Calculated properties

atomic F on the Si-terminated ZrSi2(021) surface, axes c < a < b, the most weakly bound atom of an adsorbed layer of 4.9 F atoms/nm² (3 per cell), with the others left on the surface, most stable site
functional: rev-vdW-DF2
Δr_max of the host atoms (due to all F in the cell): 0.31 Å
lattice distortion energy of the host per cell, induced by all F atoms together: 0.45 eV